Computed values

* Rb2PdPtO4 (Amm2, No. 38): HSE06 computed band gap 0.00 eV
* Ba2LaFe3O9 (P-3m1, No. 164): PBEsol+DMFT largest lasting moment of a d shell in the paramagnet 4.128 μB, largest instantaneous moment of a d shell 4.236 μB
* Fe3Co2Ni3(110) slab (P4mm, No. 99), 5.2 Å thick layer: PBEsol work function 4.82 eV
* MnNi6Ga (P-6m2): PET-OMat-S (machine-learned potential) elastic constant C44 55.15 GPa, highest zone-centre vibration of the computed cell 285.6 cm⁻¹, Poisson's ratio (Hill average) 0.316, longitudinal speed of sound in a polycrystal 5.418 km/s, transverse speed of sound in a polycrystal 2.811 km/s, elastic Debye temperature 416.9 K
* Ca4Ag2ZnGa (R-3m, No. 166): PBEsol elastic constant C33 85.78 GPa, elastic constant C44 21.86 GPa, Poisson's ratio (Hill average) 0.248, longitudinal speed of sound in a polycrystal 4.112 km/s, transverse speed of sound in a polycrystal 2.381 km/s, elastic Debye temperature 273.1 K
* IrCo2Al, thin film exposing the (110) face, around 7 Å in thickness: r2SCAN (remark: doubtful: the cell isn't fully relaxed) density of states within about 0.2 eV of the Fermi level 0.752 states/eV per atom, spin polarisation near the Fermi level -51.68 %, largest spin moment on one atom 1.874 μB
* Mg3Zn8Ga (Cm, No. 8), neutral Zn vacancy (V(Zn)) (site 5 of 6), 36-atom cell, chemical potentials of the pure elements: HSE06 (remark: doubtful: it includes the strain energy of another functional's geometry) defect formation energy -0.14 eV
* HfZr2TiO8 (Imm2, No. 44): PBEsol static permittivity 62.6
* UMn4P2(100) slab (P42/mnm, No. 136), 3.5 Å thick layer: r2SCAN (remark: doubtful) surface energy 1.33 J/m2
* GST124 (GeSb2Te4), neutral Ge-on-Te antisite (Ge(Te)) (next to 3 Sb) in a sheet, 28 atoms/cell: LDA (remark: doubtful) work function 5.32 eV
* Hf4CoBi2 (I4/mcm, No. 140): PET-OMat-S (machine-learned potential) bulk modulus 78 GPa
* A15 niobium-germanium, Mg substitutional on Nb (Mg(Nb)), x_Mg = 16.7%: WC density of states within about 0.4 eV of the Fermi level 0.722 states/eV per atom
* Rb2KAs (P63/mmc, No. 194), Si substitutional on As (Si(As)), 1-in-8 replacement: r2SCAN lattice constant a 5.910 Å, lattice constant c 10.91 Å, mean distance from the doped site to its 11 nearest neighbours 3.747 Å, change in volume per atom 1.447 %
* soluble anhydrite (calcium sulphate) (P6422, No. 181), Y substitutional on Ca (Y(Ca)), 1-in-6 replacement: HSE06 computed widest gap near the Fermi level 6.695 eV, computed gap between filled and empty levels 0.612 eV, net spin moment of the cell 1 μB, largest spin moment on one atom 0.592 μB
* Pd3Zn2O8 (C2/m, No. 12): PBEsol volume 11.2 Å³/atom
* CsAuTe2Se (C2/c, No. 15), Ag substitutional on Au (Ag(Au)), 1-in-6 replacement: HSE06 computed widest gap near the Fermi level 1.427 eV, computed gap between filled and empty levels 1.427 eV